First-principles data

crystal  system  functional  remark  result
amorphous SiO2 with an orthorhombic Hf0.5Zr0.5O2(100) overlayer  Si atom (bonded to 1 H at 1.57 Å, 2 O at 1.61 to 1.67 Å and 1 Zr at 2.83 Å; bonded to the added H; 0.2 Å into the amorphous SiO2 from the interface) at an O vacancy with added H (charge -1; 0.3 Å into the amorphous SiO2 from the interface) in a stack  r2SCAN ΔSCF on HSE06 geometries  atoms' shifts narrowly missed their lab check; one small model of the interface; the alloy is an ordered stand-in; atoms move off their sites; the frozen core made Si's shifts 12% too large in test molecules  Si 2p binding energy shift with respect to the same atom without the defect -2.28 eV
La-doped HfO2/SiO2 on Si(001)  Si atom (bonded to 1 B at 2.08 Å and 3 Si at 2.38 to 2.46 Å; bonded to the added B; 1.6 Å into the Si from the Si/SiO2 interface at the channel's lower face) at a Si dangling bond (backed by two Si and one O) with B in place of the Si (charge 0; 1.0 Å into the Si from the Si/SiO2 interface at the channel's lower face) in a stack  r2SCAN ΔSCF on HSE06 geometries  atoms' shifts narrowly missed their lab check; one small model of the interface; the frozen core made Si's shifts 12% too large in test molecules  Si 2p binding energy shift with respect to the average in the interior of defect-free silicon 0.01 eV
HfO2/SiO2 on strained Si0.75Ge0.25(001) with the in-plane lattice constant of Si  Si atom (bonded to 3 Si at 2.35 to 2.41 Å; 2.2 Å from the defect's centre; 7.3 Å into the Si0.75Ge0.25 from the Si0.75Ge0.25/SiO2 interface at the channel's lower face) at a Si vacancy (charge -1; spin moment 1 μB; 7.3 Å into the Si0.75Ge0.25 from the Si0.75Ge0.25/SiO2 interface at the channel's upper face) in a stack  r2SCAN ΔSCF on HSE06 geometries  atoms' shifts narrowly missed their lab check; one small model of the interface; the alloy is an ordered stand-in; the mean of any spin-split line; includes a move of the unpaired electrons, which photoemission may not show; the frozen core made Si's shifts 12% too large in test molecules  Si 2p XPS peak shift towards higher binding energy from the mean peak position inside defect-free Si0.75Ge0.25 -0.86 eV
SiO2-covered Si(001) (model #3)  Si atom (bonded to 1 H at 1.49 Å and 3 Si at 2.32 to 2.33 Å; bonded to the added H; 2.0 Å into the Si from the interface) at a Si vacancy with added H (charge -1; 3.0 Å into the Si from the interface) in a stack  PBEsol ΔSCF on HSE06 geometries  atoms' shifts narrowly missed their lab check; one small model of the interface; atoms move off their sites; the frozen core made Si's shifts 12% too large in test molecules  Si 2p binding energy shift with respect to the same atom without the defect -0.34 eV; Si 2p binding-energy shift excluding final-state screening, vs. the same atom with no defect -0.47 eV; final-state relaxation contribution to the Si 2p BE shift vs. the same atom with no defect 0.13 eV
nitrided SiO2/4H-SiC (polar faces)  Si atom (bonded to 3 O at 1.62 to 1.64 Å and 1 C at 1.96 Å; 1.0 Å from the defect's centre; 1.4 Å into the amorphous SiO2 from the interface at the C face (000-1) of 4H-SiC) at an O vacancy (charge 0; 0.6 Å into the amorphous SiO2 from the interface at the C face (000-1) of 4H-SiC) in a stack  HSE06 ΔSCF  atoms' shifts narrowly missed their lab check; one small model of the interface; a lower structure may be missing; the frozen core made Si's shifts 12% too large in test molecules  Si 2p binding energy shift with respect to the same atom without the defect -0.04 eV
2H-AlN  Sc incorporated on the Al sublattice complexed with Si incorporated on the Al sublattice, charge +1, atom: Si with 4 N at 1.75 to 1.78 Å, part of the defect  r2SCAN ΔSCF  such values missed their lab check; the frozen core may make Si's shifts 10 to 20% too large  Si 2p core-level shift with respect to Si_Al in the +1 charge state -0.13 eV; initial-state term of ΔEB(Si 2p) (reference: Si on the Al site, defect charge +1) -0.12 eV; final-state contribution to the Si 2p core-level shift relative to Si on the Al site in charge state +1 -0.01 eV
a-Al2O3 on a-SiO2  Si atom (bonded to 4 O at 1.60 to 1.64 Å; 3.1 Å from the defect's centre; 4.9 Å into the amorphous SiO2 from the interface) at an O vacancy (charge +2; 3.1 Å into the amorphous SiO2 from the interface) in a stack  PBEsol ΔSCF on HSE06 geometries  atoms' shifts narrowly missed their lab check; one small model of the interface; atoms move off their sites; the frozen core made Si's shifts 12% too large in test molecules; not converged with the cell's size  Si 2p binding energy shift with respect to the same atom without the defect 1.07 eV; Si 2p binding-energy shift excluding final-state screening, vs. the same atom with no defect 1.10 eV
a-SiO2/r-SnO2(101)  Si atom (bonded to 4 O at 1.60 to 1.61 Å; 5.2 Å into the amorphous SiO2 from the interface) in a stack  r2SCAN ΔSCF on HSE06 geometries  atoms' shifts narrowly missed their lab check; one small model of the interface; the frozen core made Si's shifts 12% too large in test molecules  ΔBE(Si 2p) vs. the amorphous SiO2 interior mean -0.11 eV